Formula; Space group; Case; Functional; Remark; Result
GdTe2; P4/nmm; -; HISS; doubtful; D(E) averaged from about 0.2 eV below to about 0.2 eV above E_F 0.140 states/eV per atom
Ta4NbMo5; No. 123; -; r2SCAN+SOC; -; D(E) averaged from about 0.2 eV below to about 0.2 eV above E_F 0.658 states/eV per atom
Na6CdGe2(010) slab; No. 12; 7.8-Å-thick slab; r2SCAN+SOC; -; D(E) averaged from about 0.2 eV below to about 0.2 eV above E_F 0.361 states/eV per atom
GdPdSb(10-10) slab; No. 186; 7.9-Å-thick slab; PBEsol; -; "D(E) averaged from about 0.2 eV below to about 0.2 eV above E_F 0.261 states/eV per atom; spin polarisation in the vicinity of the Fermi level 39.24 %; maximum local spin moment 6.964 Bohr magnetons"
Au3Ag3Ga(10-11) slab; No. 176; 7.6-Å-thick slab; LDA; -; D(E) averaged from about 0.2 eV below to about 0.2 eV above E_F 0.413 states/eV per atom
tungsten dioxide(111) slab; No. 225; 14.1-Å-thick slab; PBEsol; -; D(E) averaged from about 0.2 eV below to about 0.2 eV above E_F 1.202 states/eV per atom
Nb10Ge7; P-31m; (11-20) surface, 7.8 Å film; HSE12s; -; D(E) averaged from about 0.2 eV below to about 0.2 eV above E_F 0.447 states/eV per atom
Pt2Au3Ag2(100) slab; No. 12; 9.5-Å-thick slab; r2SCAN+SOC; -; D(E) averaged from about 0.2 eV below to about 0.2 eV above E_F 0.456 states/eV per atom
Ta3NbV(010) slab; No. 12; 4.5-Å-thick slab; r²SCAN; -; D(E) averaged from about 0.2 eV below to about 0.2 eV above E_F 1.350 states/eV per atom
CaSc4Zn5; P4/mmm; (101) surface, 13.2 Å film; r2SCAN+D3(BJ); -; D(E) averaged from about 0.2 eV below to about 0.2 eV above E_F 0.847 states/eV per atom
Fe2RhAu(100) slab; No. 139; 3.8-Å-thick slab; MS-B86bl; -; "D(E) averaged from about 0.2 eV below to about 0.2 eV above E_F 0.817 states/eV per atom; spin polarisation in the vicinity of the Fermi level -43.47 %; maximum local spin moment 3.174 Bohr magnetons"
TiNi2CuAl2(010) slab; No. 38; 6.3-Å-thick slab; HSE06; -; D(E) averaged from about 0.2 eV below to about 0.2 eV above E_F 0.446 states/eV per atom